First-principles data

1. bare monoclinic HfO2(-111), F atom (bonded to Hf of the surface) of reacted CF2 (split into CF (on Hf and O) and F (on Hf)), coverage 0.76 per nm²: r2SCAN ΔSCF on r2SCAN+rVV10 geometries (remark: its lab check passed, but had no case like this; other products may be lower) F 1s binding energy (referenced to the vacuum level of the adsorbate-free surface, calibrated to one measured line) 688.94 eV
2. clean GaN(10-10) surface, F atom (bonded to B; one of 2 alike) of intact adsorbed BF3, adsorbed at an areal density of 1.01/nm²: r2SCAN ΔSCF on r2SCAN+rVV10 geometries (remark: its lab check passed, but had no case like this; partly dissociated, with a bond stretched by over 18%) F 1s binding energy (referenced to the vacuum level of the adsorbate-free surface, calibrated to one measured line) 690.48 eV
3. clean AlN(10-10) surface, F atom (in F4Mo; bonded to Mo) of reacted MoF6 (split into F4Mo (on Al and N) and 2 × F (on Al)), adsorbed at an areal density of 1.08/nm²: r2SCAN ΔSCF on r2SCAN+rVV10 geometries (remark: its lab check passed, but had no case like this; other products may be lower; less sure, as electrons probably drifted into a level that the hole pulls down) F 1s binding energy (referenced to the vacuum level of the adsorbate-free surface, calibrated to one measured line) 689.68 eV
4. bare W(110), F atom (bonded to 2 W of the surface; one of 2 alike) of reacted SF4 (split into S (on W) and 4 × F (on W)), coverage 0.88 per nm²: PBEsol ΔSCF on r2SCAN+rVV10 geometries (remark: its lab check passed, but had no case like this; other products may be lower) F 1s core-level binding energy relative to E_F (calibrated against one experimental peak) 684.56 eV
5. bare MgO(100), F atom (bonded to Mo, and to Mg of the surface; one of 4 alike) of intact adsorbed MoF6, coverage 0.71 per nm²: HSE06 ΔSCF on r2SCAN+rVV10 geometries (remark: its lab check passed, but had no case like this; a bond of the surface opens; less sure, as electrons probably drifted into a level that the hole pulls down) F 1s binding energy (referenced to the vacuum level of the adsorbate-free surface, calibrated to one measured line) 690.03 eV
6. hydroxylated hexagonal La2O3(0001) (10.0 OH/nm²), F atom (in F5W; bonded to W, and to La of the surface) of the adsorbed product of the step O-H* + WF6 → O-WF5* + HF, adsorbed at an areal density of 0.83/nm²: PBEsol ΔSCF on r2SCAN+rVV10 geometries (remark: its lab check passed, but had no case like this; one of several forms of this termination; the surface is metastable, as it has a lower form; the product may have lower forms; a little less sure, as it converged slowly) F 1s binding energy (referenced to the vacuum level of the adsorbate-free surface, calibrated to one measured line) 687.66 eV
7. Si(100)-(2×1), with one NH2 and one H on each dimer, and every NH2 on the same side of the row, F atom (bonded to B; one of 3 alike) of intact adsorbed BF3, coverage 0.85 per nm²: HSE06 ΔSCF on r2SCAN+rVV10 geometries (remark: its lab check passed, but had no case like this) F 1s binding energy (referenced to the vacuum level of the adsorbate-free surface, calibrated to one measured line) 690.02 eV
8. clean GaAs(110) surface, F atom (bonded to C; F-C 1.40 Å; one of 2 alike) of intact adsorbed hexafluorobutadiene, adsorbed at an areal density of 0.74/nm²: PBEsol ΔSCF on r2SCAN+rVV10 geometries (remark: its lab check passed, but had no case like this) F 1s binding energy (referenced to the vacuum level of the adsorbate-free surface, calibrated to one measured line) 690.85 eV
9. hydroxyl-terminated wurtzite ZnO(0001) with bridging OH at a surface density of 5.6 nm⁻², F atom (bonded to Si; one of 4 alike) of intact adsorbed SiF4, adsorbed at an areal density of 0.92/nm²: HSE06 ΔSCF on r2SCAN+rVV10 geometries (remark: its lab check passed, but had no case like this; the slab has an unscreened polarization field; the slab's own field lowers the top's lines by roughly 0.2 eV against the substrate's; a bond of the surface opens) F 1s binding energy (referenced to the vacuum level of the adsorbate-free surface, calibrated to one measured line) 689.96 eV
10. bare (010)-oriented β-Ga2O3 surface, F atom (in F4Mo; bonded to Mo, and to Ga of the surface; F-Mo 2.15 Å, F-surface Ga 1.87 Å) of reacted MoF6 (split into F4Mo (on Ga and O) and 2 × F (on Ga)), adsorbed at an areal density of 0.73/nm²: r2SCAN ΔSCF on r2SCAN+rVV10 geometries (remark: its lab check passed, but had no case like this; the surface is metastable, as it has a lower form; other products may be lower) F 1s binding energy (referenced to the vacuum level of the adsorbate-free surface, calibrated to one measured line) 691.36 eV
11. bare anatase TiO2(101), F atom (bonded to B, and to Ti of the surface) of intact adsorbed BF3, coverage 0.86 per nm²: PBEsol ΔSCF on r2SCAN+rVV10 geometries (remark: its lab check passed, but had no case like this) F 1s binding energy (referenced to the vacuum level of the adsorbate-free surface, calibrated to one measured line) 690.94 eV
12. NH-terminated TiN(111) (1 ML of NH on the sites of the next N layer), F atom (in ClF, which has no bond to the surface; bonded to Cl) of reacted ClF3 (split into ClF2 (on Ti) and F (on Ti)), adsorbed at an areal density of 1.08/nm²: PBEsol ΔSCF on r2SCAN+rVV10 geometries (remark: its lab check passed, but had no case like this; an idealized termination; other products may be lower; a charge-transfer final state, so the main line may lie higher) F 1s core-level binding energy relative to E_F (calibrated against one experimental peak) 683.93 eV
13. a-Al2O3 on a-SiO2, added F atom (bonded to 2 Al at 1.90 to 1.91 Å with an angle of 169°; 2.9 Å into the amorphous Al2O3 from the interface) at an O vacancy with added 2 F (charge 0; 1.8 Å into the amorphous Al2O3 from the interface) in a stack: HSE06 ΔSCF (remark: atoms' shifts narrowly missed their lab check; one small model of the interface; includes a wider rearrangement of the stack) XPS binding energy of F 1s from the valence-band edge of amorphous Al2O3, with single-line calibration to experiment 683.72 eV
14. Al2O3/Al0.25Ga0.75N(0001), added F atom (bonded to 1 Al at 1.79 Å and 1 Ga at 1.92 Å with an angle of 164°; 0.6 Å into the Al0.25Ga0.75N from the interface at the Ga face (0001) of Al0.25Ga0.75N) at an N vacancy with added F (charge 0; 0.6 Å into the Al0.25Ga0.75N from the interface at the Ga face (0001) of Al0.25Ga0.75N) in a stack: r2SCAN ΔSCF on HSE06 geometries (remark: atoms' shifts narrowly missed their lab check; one small model of the interface; the glass has partly ordered) F 1s core-level energy below the Al0.25Ga0.75N valence band maximum, with one-point calibration to experiment 684.56 eV
15. Si3N4 on Si(001), added F atom (bonded to 1 Si at 1.65 Å; 0.6 Å into the Si from the interface) at an N vacancy with added 2 F (charge +1; 0.2 Å into the Si from the interface) in a stack: r2SCAN ΔSCF on HSE06 geometries (remark: atoms' shifts narrowly missed their lab check; one small model of the interface) Si-VBM-referenced F 1s binding energy E_b with single-line calibration to experiment 685.96 eV
16. bare (0001) surface of α-Al2O3, F atom (bonded to Ti, and to Al of the surface; one of 3 alike) of intact adsorbed TiF4, adsorbed at an areal density of 0.73/nm²: HSE06 ΔSCF on r2SCAN+rVV10 geometries (remark: its lab check passed, but had no case like this; partly dissociated, with a bond stretched by over 18%) F 1s binding energy (referenced to the vacuum level of the adsorbate-free surface, calibrated to one measured line) 691.17 eV
17. pristine (001) facet of C54-type TiSi2, F atom (bonded to C, and to Ti of the surface) of intact adsorbed octafluorocyclobutane, adsorbed at an areal density of 0.64/nm²: RPBE ΔSCF on r2SCAN+rVV10 geometries (remark: its lab check passed, but had no case like this; the thin slab distorts; the surface is metastable, as it has a lower form; at best metastable, as a reacted form is lower) F 1s core-level binding energy relative to E_F (calibrated against one experimental peak) 688.50 eV
18. layer of (100)-oriented o-Hf0.5Zr0.5O2 with an amorphous SiO2 underlayer, added F atom (bonded to 1 Zr at 2.15 Å and 1 Hf at 2.16 Å with an angle of 108°; 0.8 Å into the orthorhombic Hf0.5Zr0.5O2 from the interface) at an O vacancy with added 2 F (charge 0; 0.7 Å into the orthorhombic Hf0.5Zr0.5O2 from the interface) in a stack: r2SCAN ΔSCF on HSE06 geometries (remark: atoms' shifts narrowly missed their lab check; one small model of the interface; the alloy is an ordered stand-in) core-level F 1s binding energy (from the valence band maximum of orthorhombic Hf0.5Zr0.5O2, calibrated to one measured line) 683.30 eV
19. a-SiO2 on a-InGaZnO4 (model 2), added F atom (bonded to 1 Si at 1.57 Å; 2.8 Å into the amorphous SiO2 from the interface) at an O vacancy with added 2 F (charge 0; 5.3 Å into the amorphous SiO2 from the interface) in a stack: HSE06 ΔSCF (remark: atoms' shifts narrowly missed their lab check; one small model of the interface) XPS binding energy of F 1s from the valence-band edge of amorphous InGaZnO4, with single-line calibration to experiment 683.94 eV
20. bare Mo(110) surface, F atom (bonded to Si, and to Mo of the surface) of intact adsorbed SiMe3F, adsorbed at an areal density of 0.89/nm²: PBEsol ΔSCF on r2SCAN+rVV10 geometries (remark: its lab check passed, but had no case like this; at best metastable, as a reacted form is lower) F 1s core-level binding energy relative to E_F (calibrated against one experimental peak) 686.45 eV
21. amorphous HfO2 on amorphous InGa3Zn2O8, added F atom (bonded to 1 Ga at 1.92 Å and 1 In at 2.09 Å with an angle of 131°; 2.5 Å into the amorphous InGa3Zn2O8 from the interface) at an O vacancy with added 2 F (charge 0; 2.4 Å into the amorphous InGa3Zn2O8 from the interface) in a stack: r2SCAN ΔSCF on HSE06 geometries (remark: atoms' shifts narrowly missed their lab check; one small model of the interface) XPS binding energy of F 1s from the valence-band edge of amorphous InGa3Zn2O8, with single-line calibration to experiment 683.47 eV